Computed values

Q: What does ωB97M-V without VV10//ωB97X-D3(BJ) give for gaseous HfMe3 (name: trimethylhafnium)?
A: The dipole moment μ is 0.54 D.

Task: estimate the scalar-relativistic r²SCAN result for the Co + Hf system (two neutral atoms in free space) (for the lowest state found, signed by the polarity of the hafnium end).
Answer: electric dipole moment at an internuclear distance of 0.7 Å 4.41 D, electric dipole moment at an internuclear distance of 0.8 Å 1.70 D, electric dipole moment at an internuclear distance of 0.9 Å 1.87 D, electric dipole moment at an internuclear distance of 1 Å 1.89 D, electric dipole moment at an internuclear distance of 1.1 Å 1.82 D and electric dipole moment at an internuclear distance of 1.2 Å 1.78 D

Q: What does ωB97M-V without VV10//ωB97X-D3(BJ) give for gaseous SCl2 (name: sulfur dichloride)?
A: The dipole moment μ is 0.41 D.

Task: estimate the scalar-relativistic r²SCAN result for an isolated pair of neutral N and K atoms (lowest electronic state found, positive if the K end is positive).
Answer: electric dipole moment at an internuclear distance of 0.8 Å -0.11 D, electric dipole moment at an internuclear distance of 0.9 Å 1.22 D, electric dipole moment at an internuclear distance of 1 Å 2.44 D, electric dipole moment at an internuclear distance of 1.1 Å 3.41 D, electric dipole moment at an internuclear distance of 1.2 Å 4.12 D and electric dipole moment at an internuclear distance of 1.3 Å 4.64 D